Calculated properties

Task: estimate the r²SCAN result for a Ga atom (neighbours O at 1.82, 1.83, 1.87 and 1.87 Å; nearest metal Ga at 3.05 Å; 4.28 Å from the defect) at an O vacancy holding one H (charge 0; as H on metal; the missing O was bonded to 3 Ga; nearest metals Ga at 1.7 Å, Ga at 2.2 Å, Ga at 2.3 Å, Zn at 3.2 Å and Ga at 3.5 Å) in amorphous gallium zinc oxide with an atomic Ga:Zn ratio of 5:1 (remark: not checked against measurements; a learned potential made the glass; this method's Ga and In couplings were 30 to 70% too small in two measured radicals; the isotropic part lacks core polarization; this form is never the stable one in HSE06).
Answer: isotropic component of the ⁶⁹Ga hyperfine coupling tensor 90.9 MHz, ⁶⁹Ga principal hyperfine coupling (smallest in magnitude) 88.3 MHz, intermediate-magnitude principal component of the gallium-69 hyperfine interaction 88.3 MHz and ⁶⁹Ga HFC tensor principal value of greatest magnitude 96.0 MHz

Task: estimate the r2SCAN-D4//ωB97X-D3(BJ) result for gaseous Ni(NH2) (name: amidonickel) (remark: not checked against measurements; a ground state's spin is unsure).
Answer: adiabatic electron affinity 0.83 eV and anion VDE 0.95 eV